Computed values

* Mn2ZnGa (Fm-3m): GGA-PBEsol average DOS within approximately ±0.2 eV of the Fermi level 0.625 states/eV per atom, average band velocity magnitude at EF 3.071 10⁵ m/s, spin polarisation near the Fermi level -57.86 %, GH 34.79 GPa, Hill-averaged Young's modulus 97.07 GPa, elastic constant C11 155.1 GPa
* CoPt2Al4 (R-3m): HSE average DOS within approximately ±0.2 eV of the Fermi level 0.124 states/eV per atom
* (1 1 0) MgZrPd2 surface (Fm-3m), film thickness 6.9 Å: rVV10 (remark: doubtful) average DOS within approximately ±0.2 eV of the Fermi level 0.771 states/eV per atom
* PtAu5Ag4 (P4/mmm): HSE average DOS within approximately ±0.2 eV of the Fermi level 0.278 states/eV per atom
* (1 1 0) MgNbCo2 surface (Fm-3m), film thickness 4.2 Å: HISS average DOS within approximately ±0.2 eV of the Fermi level 0.335 states/eV per atom, spin polarisation near the Fermi level -49.58 %, largest on-site spin moment 1.645 μ_B
* Ta5Mo2, (0001)-cut slab, ~13 Å thick ({111} of the parent cubic lattice): LDA average DOS within approximately ±0.2 eV of the Fermi level 1.131 states/eV per atom
* ScNiCu (I4mm): r²SCAN average DOS within approximately ±0.2 eV of the Fermi level 0.712 states/eV per atom, average band velocity magnitude at EF 3.427 10⁵ m/s
* (10-10) Y3PtGa3Sn2 surface (P-62m), film thickness 12.5 Å: HSE (remark: doubtful) average DOS within approximately ±0.2 eV of the Fermi level 0.247 states/eV per atom
* Ta3W, (110)-cut slab, ~9 Å thick, outermost W replaced by Re: TASK average DOS within approximately ±0.2 eV of the Fermi level 0.850 states/eV per atom
* (11-20) Mo2Ru3Ni surface (P-6m2), film thickness 8.2 Å: LDA average DOS within approximately ±0.2 eV of the Fermi level 1.179 states/eV per atom
* Fe4Ni3 (R3m): LDA average DOS within approximately ±0.2 eV of the Fermi level 1.076 states/eV per atom, spin polarisation near the Fermi level -50.09 %, largest on-site spin moment 2.522 μ_B
* Ti6NiAs2, (10-10)-cut slab, around 12 Å in thickness, indices relative to the ordered structure's axes, outermost Ti exchanged for Hf: GGA-PBEsol (remark: doubtful) average DOS within approximately ±0.2 eV of the Fermi level 0.973 states/eV per atom
* Y2AuSi2 (P4/mbm), (100) surface, 13.6 Å film: r²SCAN average DOS within approximately ±0.2 eV of the Fermi level 0.464 states/eV per atom
* (1 0 0) La2Sc2BiSb surface (I4mm), film thickness 9.0 Å: GGA-PBEsol average DOS within approximately ±0.2 eV of the Fermi level 1.554 states/eV per atom
* (0001) TaRu3 surface (P63/mmc), film thickness 6.5 Å: v2-sregTM average DOS within approximately ±0.2 eV of the Fermi level 1.161 states/eV per atom
* (10-10) Ba2Mg6Sn3 surface (P-62m), film thickness 7.6 Å: HISS average DOS within approximately ±0.2 eV of the Fermi level 0.283 states/eV per atom